With RPBE//rev-vdW-DF2, we obtain for Al(C2H5)F(ads) → AlF(ads) + C2H5(ads) on γ-TiAl(110) with Al termination (remark: this method puts whole depositions too far uphill) a reaction energy (each species adsorbed separately) of 0.47 eV.